{"compound": "cubic BN", "system": "magnesium-magnesium pair (Mg_B–Mg_B), charge -1, spin 1/2, about C2v symmetry, nucleus: B with 4 N at 1.53 to 1.58 Å, 4.05 Å from the atom with the most spin, mean of 2 alike", "method": "DFT-HSE06", "boron-11 quadrupole coupling constant (QCC) [MHz]": -0.37, "η_EFG": 0.77, "spin density integrated over the atom's Voronoi cell [electrons]": 0.002, "atomic p spin population ρp (PAW sphere) [electrons]": 0.001}